Computed values

r²SCAN+rVV10 gives C₁₈H₁₆N₂O in P1̄ a mean Bader atomic volume of carbon of 9.8 Å³, a mean Bader atomic volume of hydrogen of 6.2 Å³, a mean Bader atomic volume of oxygen of 16.6 Å³ and a mean Bader atomic volume of nitrogen of 15.9 Å³.
r2SCAN predicts that ZnTi₂B₂ in Cmmm has a mean Bader atomic volume of titanium of 9.5 Å³, a mean Bader atomic volume of zinc of 16.6 Å³ and a mean Bader atomic volume of boron of 10.0 Å³.
r2SCAN gives Tl₂EuNa in Fm3̄m a mean Bader atomic volume of sodium of 9.9 Å³, a mean Bader atomic volume of europium of 23.0 Å³ and a mean Bader atomic volume of thallium of 40.3 Å³.
r2SCAN predicts that PdNi₃TiZrHfAs₄ in Pm has a mean Bader atomic volume of hafnium of 13.6 Å³, a mean Bader atomic volume of zirconium of 13.4 Å³, a mean Bader atomic volume of titanium of 10.3 Å³, a mean Bader atomic volume of nickel of 13.1 Å³, a mean Bader atomic volume of palladium of 17.7 Å³ and a mean Bader atomic volume of arsenic of 20.4 Å³.
r2SCAN gives Ca2ScIrO6 in C2/m a mean Bader atomic volume of calcium of 11.9 Å³, a mean Bader atomic volume of scandium of 8.1 Å³, a mean Bader atomic volume of iridium of 11.0 Å³ and a mean Bader atomic volume of oxygen of 12.8 Å³.
r²SCAN+rVV10 gives SbTeSe₃ in P2₁/m a mean Bader atomic volume of antimony of 27.2 Å³, a mean Bader atomic volume of tellurium of 33.0 Å³ and a mean Bader atomic volume of selenium of 32.5 Å³.
r²SCAN+rVV10 predicts that Rb2Sn2SbAs in P3m1 has a mean Bader atomic volume of rubidium of 30.5 Å³, a mean Bader atomic volume of tin of 37.4 Å³, a mean Bader atomic volume of antimony of 41.6 Å³ and a mean Bader atomic volume of arsenic of 36.0 Å³.
r2SCAN predicts that cubic Laves phase Al₂La in Fd3̄m has a mean Bader atomic volume of lanthanum of 23.6 Å³ and a mean Bader atomic volume of aluminum of 21.8 Å³.
r²SCAN+rVV10 gives Cu₄La₄Cs₂S₉ in C2/m a mean Bader atomic volume of cesium of 35.0 Å³, a mean Bader atomic volume of lanthanum of 20.8 Å³, a mean Bader atomic volume of copper of 15.0 Å³ and a mean Bader atomic volume of sulfur of 29.0 Å³.
r2SCAN gives K2CrF8 in C2/m a mean Bader atomic volume of potassium of 19.2 Å³, a mean Bader atomic volume of chromium of 5.7 Å³ and a mean Bader atomic volume of fluorine of 16.2 Å³.
r2SCAN predicts that CuMg₃Ca in Cmmm has a mean Bader atomic volume of calcium of 16.8 Å³, a mean Bader atomic volume of magnesium of 17.7 Å³ and a mean Bader atomic volume of copper of 45.1 Å³.
r2SCAN predicts that SnPdHo in Pnma has a mean Bader atomic volume of holmium of 17.0 Å³, a mean Bader atomic volume of palladium of 23.6 Å³ and a mean Bader atomic volume of tin of 24.5 Å³.
r2SCAN gives full-Heusler CrCo₂Si a mean Bader atomic volume of cobalt of 11.3 Å³, a mean Bader atomic volume of chromium of 9.2 Å³ and a mean Bader atomic volume of silicon of 11.8 Å³.
r²SCAN+rVV10 gives AcLa₂Tl₃S₆ in C2/m a mean Bader atomic volume of thallium of 31.8 Å³, a mean Bader atomic volume of lanthanum of 21.4 Å³, a mean Bader atomic volume of actinium of 24.8 Å³ and a mean Bader atomic volume of sulfur of 31.8 Å³.
r2SCAN predicts that Ga₃MnCa₂ in Cmcm has a mean Bader atomic volume of calcium of 14.3 Å³, a mean Bader atomic volume of manganese of 18.2 Å³ and a mean Bader atomic volume of gallium of 24.7 Å³.
r2SCAN predicts that ZrScB₄ in P6/mmm has a mean Bader atomic volume of scandium of 9.4 Å³, a mean Bader atomic volume of zirconium of 11.8 Å³ and a mean Bader atomic volume of boron of 9.9 Å³.